Simulation summary

Crystal, Space group, Method, Remark, Average volume per atom [A^3/atom]
CaMgIn, Pnma, r²SCAN, -, 27.5
Mg6S5Se, C222, r²SCAN, -, 23.3
Ca2Pd4InSn, P-3m1, SevenNet-l3i5 (machine-learned potential), -, 21.1
Zr3TaW8, P3m1, PET-OMat-S (machine-learned potential), -, 18.4
Mn3Sn, P63/mmc, PBEsol, -, 13.2
RbLiH2Br4, I222, HSE06, -, 28.5
trizinc diantimonide (Zn3Sb2), P-1, r²SCAN, -, 25.4
ordered LaIn0.5Ga0.5, P4/mmm, r²SCAN, -, 28.9
Mg3ZnHf4N8, C2, HSE06, -, 13.8
HfScAs, Pmm2, PBEsol, -, 18.8
SrGeV2O8, C2/m, PBEsol, -, 13.8
InAsP2Se6, P21, MACE-MPA-0 (machine-learned potential), doubtful: it relaxed to a cell whose proportions differ from the given one's by over 8%, 30.1